DFT results

1. SrCaPt₂Ga₄ in Amm2: DFT (r2SCAN) formation energy -0.82 eV/atom
2. Pd₆ZnSb in P4/mmm: DFT (r2SCAN) formation energy -0.37 eV/atom
3. Zr₆CoZn₂ in P6̄2m: DFT (r2SCAN) formation energy -0.19 eV/atom
4. Y₆CoCu₅ in Immm: DFT (r2SCAN) formation energy -0.19 eV/atom
5. PdPt₂Au in R3̄m: DFT (r2SCAN) formation energy 0.00 eV/atom
6. Tl₃Ce₃SnS₈ in R3̄m: r²SCAN+rVV10 formation energy -1.40 eV/atom
7. HfNiSn half-Heusler: DFT (r2SCAN) formation energy -0.68 eV/atom
8. NiH₂I₂ in C2/m: r²SCAN+U+rVV10 formation energy -0.15 eV/atom
9. CaPd₂Zn₄ in P4₂/mnm: DFT (r2SCAN) formation energy -0.51 eV/atom
10. NiS₆Br₂ in P1̄: r²SCAN+rVV10 formation energy -0.13 eV/atom
11. La2U2Se9 in Pmma: r²SCAN+rVV10 formation energy -1.67 eV/atom
12. Sc₃AgZn₂ in P4/mmm: DFT (r2SCAN) formation energy -0.36 eV/atom